Within LAK on r2SCAN geometries, an In atom (bonded to 5 O; 3.47 Å from the defect) at interstitial H (charge -1; as H on metal; nearest metals In at 1.8 Å, Ga at 1.9 Å, Ga at 2.7 Å, Ga at 3.2 Å and In at 3.2 Å) in amorphous In-Ga-Zn-O (In:Ga:Zn = 2:1:1) (remark: such values missed their lab check, which had only other elements; a learned potential made the glass; the structure isn't a minimum in HSE06; usually not the lowest form at this charge; includes a lasting rearrangement of the glass) is found to have a ¹¹⁵In quadrupole coupling C_Q (eQV_zz/h) of -179 MHz.
An In atom (bonded to 5 O; 3.94 Å from the defect) at an O vacancy with one H 2.7 Å away (charge -1; as H on metal; the missing O was bonded to 3 In; the metals nearest to the vacant site are Ga at 1.6 Å, In at 2.1 Å, In at 2.1 Å, In at 2.2 Å and In at 3.9 Å) in amorphous In-Ga-Zn-O (In:Ga:Zn = 10:1:1) was studied in LAK on r2SCAN geometries (remark: such values missed their lab check, which had only other elements; a learned potential made the glass; it may ionize in a larger cell; metals trap two of the electrons, and in HSE06 such forms are almost never as stable as charge +1), where its ¹¹⁵In quadrupole coupling C_Q (eQV_zz/h) equals -152 MHz.
An In atom (bonded to 6 O at 2.13 to 2.35 Å) in amorphous In-Ga-Zn-O (In:Ga:Zn = 4:1:1) (melt-quench model no. 7, without defects) was studied in HSE06 on r2SCAN geometries (remark: such values missed their lab check, which had only other elements; a learned potential made the glass), where its ¹¹⁵In quadrupole coupling C_Q (eQV_zz/h) equals -128 MHz.
Within HSE06 on r2SCAN geometries, an In atom (bonded to 6 O; 3.34 Å from the defect) at an O vacancy holding one H (charge -1; as H on metal; the missing O was bonded to 2 In and 2 Zn; nearest metals Zn at 1.8 Å, In at 1.8 Å, Zn at 2.3 Å, In at 2.3 Å and Zn at 3.3 Å) in amorphous In-Zn oxide (In:Zn = 2:1) (remark: such values missed their lab check, which had only other elements; a learned potential made the glass; the structure isn't a minimum in HSE06; it may ionize in a larger cell; metals trap two of the electrons, and in HSE06 such forms are almost never as stable as charge +1) is found to have a ¹¹⁵In quadrupole coupling C_Q (eQV_zz/h) of -320 MHz.
Within LAK on r2SCAN geometries, an In atom (bonded to 6 O; 3.69 Å from the defect) at an O vacancy (charge +2; the missing O was bonded to 1 In, 2 Ga and 1 Zn; nearest metals Ga at 1.9 Å, Zn at 2.2 Å, In at 2.3 Å, Ga at 2.4 Å and Ga at 3.5 Å) in amorphous In-Ga-Zn-O (In:Ga:Zn = 1:4:1) (remark: such values missed their lab check, which had only other elements; a learned potential made the glass; includes a lasting rearrangement of the glass; the sign means little, as η is near 1) is found to have a ¹¹⁵In quadrupole coupling C_Q (eQV_zz/h) of 227 MHz.
An In atom (bonded to 5 O; 3.68 Å from the defect) at an O vacancy (charge +2; the missing O was bonded to 4 In; nearest metals In at 2.3 Å, In at 2.7 Å, In at 2.7 Å, In at 2.8 Å and In at 3.4 Å) in amorphous In-Zn oxide (In:Zn = 5:1) was studied in r2SCAN meta-GGA (remark: such values missed their lab check, which had only other elements; a learned potential made the glass), where its ¹¹⁵In quadrupole coupling C_Q (eQV_zz/h) equals -264 MHz and its EFG asymmetry parameter η equals 0.31.
Within HSE06 on r2SCAN geometries, an In atom (bonded to 6 O; to 5 O without the defect; 3.94 Å from the defect) at an O vacancy (charge 0; the missing O was bonded to 4 In; nearest metals In at 2.0 Å, In at 2.1 Å, In at 2.2 Å, In at 2.6 Å and Ga at 3.5 Å) in amorphous In-Ga-Zn-O (In:Ga:Zn = 3:1:2) (remark: such values missed their lab check, which had only other elements; a learned potential made the glass; includes a lasting rearrangement of the glass) is found to have a ¹¹⁵In quadrupole coupling C_Q (eQV_zz/h) of 116 MHz.
An In atom (neighbours O at 2.04, 2.15, 2.30, 2.34 and 2.39 Å; H at 1.85 Å; nearest metal Zn at 3.03 Å; 1.85 Å from the defect) at an O vacancy holding two H (charge 0; as two H on metals; the missing O was bonded to 2 In and 1 Zn; nearest metals Zn at 2.0 Å, In at 2.1 Å, Zn at 2.9 Å, In at 3.1 Å and Zn at 3.4 Å) in amorphous In-Ga-Zn-O (In:Ga:Zn = 2:1:2) was studied in r2SCAN meta-GGA (remark: such values missed their lab check, which had only other elements; a learned potential made the glass; includes a lasting rearrangement of the glass), where its ¹¹⁵In quadrupole coupling C_Q (eQV_zz/h) equals -386 MHz and its EFG asymmetry parameter η equals 0.45.
Within HSE06 on r2SCAN geometries, an In atom (bonded to 5 O; to 6 O without the defect; 3.38 Å from the defect) at interstitial H (charge -1; as a hydroxyl; nearest metals Ga at 2.5 Å, In at 2.7 Å, Ga at 3.1 Å, In at 3.2 Å and Ga at 3.2 Å) in amorphous indium gallium oxide with an atomic In:Ga ratio of 1:2 (remark: such values missed their lab check, which had only other elements; a learned potential made the glass; the structure isn't a minimum in HSE06; metals trap two of the electrons, and in HSE06 such forms are almost never as stable as charge +1; includes a lasting rearrangement of the glass) is found to have a ¹¹⁵In quadrupole coupling C_Q (eQV_zz/h) of 393 MHz.
An In atom (bonded to 5 O at 2.06 to 2.20 Å) in amorphous indium gallium oxide with an atomic In:Ga ratio of 1:1 (melt-quench model no. 8, without defects) was studied in r2SCAN meta-GGA (remark: such values missed their lab check, which had only other elements; a learned potential made the glass; the sign means little, as η is near 1), where its ¹¹⁵In quadrupole coupling C_Q (eQV_zz/h) equals -151 MHz and its EFG asymmetry parameter η equals 0.93.
Within HSE06 on r2SCAN geometries, an In atom (with a share of the trapped electrons; neighbours O at 2.08, 2.08 and 2.31 Å; nearest metal In at 2.66 Å; 3.72 Å from the defect) at interstitial H (charge -1; as a hydroxyl; nearest metals In at 2.5 Å, In at 2.5 Å, In at 2.8 Å, In at 3.0 Å and In at 3.3 Å) in amorphous indium gallium oxide with an atomic In:Ga ratio of 3:1 (remark: such values missed their lab check, which had only other elements; a learned potential made the glass; it may ionize in a larger cell; metals trap two of the electrons, and in HSE06 such forms are almost never as stable as charge +1; includes a lasting rearrangement of the glass) is found to have a ¹¹⁵In quadrupole coupling C_Q (eQV_zz/h) of 594 MHz and an EFG asymmetry parameter η of 0.52.
An In atom (bonded to 4 O; to 5 O without the defect; 2.33 Å from the defect) at an O vacancy holding one H (charge +1; as H on metal; the missing O was bonded to 1 In, 1 Ga and 1 Zn; nearest metals Ga at 1.8 Å, Zn at 1.9 Å, In at 2.3 Å, Ga at 3.2 Å and Ga at 3.5 Å) in amorphous In-Ga-Zn-O (In:Ga:Zn = 3:2:1) was studied in LAK on r2SCAN geometries (remark: such values missed their lab check, which had only other elements; a learned potential made the glass), where its ¹¹⁵In quadrupole coupling C_Q (eQV_zz/h) equals -207 MHz.
An In atom (bonded to 5 O; 2.52 Å from the defect) at interstitial H (charge +1; as a hydroxyl; nearest metals In at 2.5 Å, In at 2.6 Å, In at 2.8 Å, In at 2.9 Å and Ga at 3.1 Å) in amorphous In-Ga-Zn-O (In:Ga:Zn = 2:3:1) was studied in LAK on r2SCAN geometries (remark: such values missed their lab check, which had only other elements; a learned potential made the glass), where its ¹¹⁵In quadrupole coupling C_Q (eQV_zz/h) equals 246 MHz.
Within HSE06 on r2SCAN geometries, an In atom (bonded to 6 O; 3.77 Å from the defect) at an O vacancy holding one H (charge -1; as H on metal; the missing O was bonded to 1 In and 2 Ga; nearest metals In at 1.8 Å, Ga at 2.0 Å, Ga at 2.2 Å, Ga at 3.3 Å and Ga at 3.5 Å) in amorphous indium gallium oxide with an atomic In:Ga ratio of 1:5 (remark: such values missed their lab check, which had only other elements; a learned potential made the glass; metals trap two of the electrons, and in HSE06 such forms are almost never as stable as charge +1) is found to have a ¹¹⁵In quadrupole coupling C_Q (eQV_zz/h) of -191 MHz.
Within HSE06 on r2SCAN geometries, an In atom (bonded to 5 O; 3.37 Å from the defect) at an O vacancy (charge +2; the missing O was bonded to 2 In and 1 Ga; nearest metals Ga at 2.1 Å, In at 2.3 Å, In at 2.4 Å, In at 3.4 Å and In at 3.6 Å) in amorphous In-Ga oxide (In:Ga = 2:1) (remark: such values missed their lab check, which had only other elements; a learned potential made the glass) is found to have a ¹¹⁵In quadrupole coupling C_Q (eQV_zz/h) of 289 MHz.
An In atom (bonded to 5 O at 2.07 to 2.17 Å) in amorphous In-Ga-Zn-O (In:Ga:Zn = 5:1:3) (melt-quench model no. 6, without defects) was studied in r2SCAN meta-GGA (remark: such values missed their lab check, which had only other elements; a learned potential made the glass), where its ¹¹⁵In quadrupole coupling C_Q (eQV_zz/h) equals -211 MHz and its EFG asymmetry parameter η equals 0.70.
Within HSE06 on r2SCAN geometries, an In atom (with a share of the trapped electrons; neighbours O at 2.07, 2.12, 2.30 and 2.40 Å; nearest metal In at 2.75 Å; 2.91 Å from the defect) at interstitial H (charge -1; as a hydroxyl; nearest metals Zn at 2.5 Å, In at 2.6 Å, Zn at 2.9 Å, In at 2.9 Å and Zn at 3.4 Å) in amorphous In-Ga-Zn-O (In:Ga:Zn = 1:1:4) (remark: such values missed their lab check, which had only other elements; a learned potential made the glass; metals trap two of the electrons, and in HSE06 such forms are almost never as stable as charge +1; includes a lasting rearrangement of the glass) is found to have a ¹¹⁵In quadrupole coupling C_Q (eQV_zz/h) of -351 MHz and an EFG asymmetry parameter η of 0.47.
Within r2SCAN meta-GGA, an In atom (neighbours O at 2.08, 2.11, 2.27, 2.28, 2.28 and 2.39 Å; nearest metal Zn at 3.12 Å; 3.11 Å from the defect) at interstitial H (charge +1; as a hydroxyl; nearest metals Zn at 2.5 Å, In at 2.6 Å, In at 2.6 Å, In at 2.7 Å and In at 3.1 Å) in amorphous indium zinc oxide with an atomic In:Zn ratio of 1:1 (remark: such values missed their lab check, which had only other elements; a learned potential made the glass; includes a lasting rearrangement of the glass; the sign means little, as η is near 1) is found to have a ¹¹⁵In quadrupole coupling C_Q (eQV_zz/h) of -296 MHz and an EFG asymmetry parameter η of 0.98.
An In atom (bonded to 5 O at 2.14 to 2.26 Å) in amorphous In-Ga-Zn-O (In:Ga:Zn = 2:1:3) (melt-quench model no. 4, without defects) was studied in HSE06 on r2SCAN geometries (remark: such values missed their lab check, which had only other elements; a learned potential made the glass), where its ¹¹⁵In quadrupole coupling C_Q (eQV_zz/h) equals -267 MHz.
An In atom (bonded to 5 O; 3.59 Å from the defect) at an O vacancy holding two H (charge 0; as two H on metals; the missing O was bonded to 2 Ga and 1 Zn; nearest metals Ga at 1.7 Å, Zn at 2.6 Å, Ga at 2.6 Å, Ga at 3.1 Å and Ga at 3.1 Å) in amorphous In-Ga-Zn-O (In:Ga:Zn = 1:2:1) was studied in LAK on r2SCAN geometries (remark: such values missed their lab check, which had only other elements; a learned potential made the glass; includes a lasting rearrangement of the glass), where its ¹¹⁵In quadrupole coupling C_Q (eQV_zz/h) equals -109 MHz.
An In atom (bonded to 6 O; 3.77 Å from the defect) at interstitial H (charge -1; as H on metal; nearest metals Zn at 1.7 Å, In at 1.8 Å, Zn at 2.8 Å, Ga at 3.1 Å and In at 3.2 Å) in amorphous In-Ga-Zn-O (In:Ga:Zn = 3:1:1) was studied in LAK on r2SCAN geometries (remark: such values missed their lab check, which had only other elements; a learned potential made the glass; usually not the lowest form at this charge), where its ¹¹⁵In quadrupole coupling C_Q (eQV_zz/h) equals -123 MHz.
An In atom (bonded to 6 O; 3.78 Å from the defect) at interstitial H (charge -1; as a hydroxyl; nearest metals In at 2.4 Å, Zn at 2.5 Å, Zn at 2.5 Å, In at 2.6 Å and Zn at 3.4 Å) in amorphous In-Zn oxide (In:Zn = 1:2) was studied in HSE06 on r2SCAN geometries (remark: such values missed their lab check, which had only other elements; a learned potential made the glass; it may ionize in a larger cell; metals trap two of the electrons, and in HSE06 such forms are almost never as stable as charge +1), where its ¹¹⁵In quadrupole coupling C_Q (eQV_zz/h) equals 174 MHz.
Within LAK on r2SCAN geometries, an In atom (bonded to 4 O; to 5 O without the defect; 3.61 Å from the defect) at an O vacancy holding one H (charge -1; as H on metal; the missing O was bonded to 3 In; nearest metals In at 1.7 Å, In at 1.9 Å, In at 2.2 Å, In at 3.3 Å and In at 3.7 Å) in amorphous In2O3 (remark: such values missed their lab check, which had only other elements; a learned potential made the glass; the structure isn't a minimum in HSE06; it may ionize in a larger cell; metals trap two of the electrons, and in HSE06 such forms are almost never as stable as charge +1) is found to have a ¹¹⁵In quadrupole coupling C_Q (eQV_zz/h) of -321 MHz.
An In atom (bonded to 5 O; to 6 O without the defect; 2.67 Å from the defect) at an O vacancy (charge 0; the missing O was bonded to 2 In, 1 Ga and 1 Zn; nearest metals Ga at 1.6 Å, In at 1.9 Å, Zn at 2.3 Å, In at 2.7 Å and Ga at 3.0 Å) in amorphous In-Ga-Zn-O (In:Ga:Zn = 1:1:2) was studied in HSE06 on r2SCAN geometries (remark: such values missed their lab check, which had only other elements; a learned potential made the glass; includes a lasting rearrangement of the glass), where its ¹¹⁵In quadrupole coupling C_Q (eQV_zz/h) equals 386 MHz.
Within r2SCAN meta-GGA, an In atom (bonded to 6 O; 3.85 Å from the defect) at an O vacancy with one H 3.5 Å away (charge -1; as H on metal; the missing O was bonded to 1 In and 3 Zn; the metals nearest to the vacant site are In at 1.6 Å, In at 1.8 Å, Zn at 2.0 Å, Zn at 3.6 Å and In at 3.9 Å) in a-InGaZnO4 model prepared by cooling at 270 K/ps (remark: such values missed their lab check, which had only other elements; a learned potential made the glass; metals trap two of the electrons, and in HSE06 such forms are almost never as stable as charge +1; includes a lasting rearrangement of the glass) is found to have a ¹¹⁵In quadrupole coupling C_Q (eQV_zz/h) of 164 MHz and an EFG asymmetry parameter η of 0.83.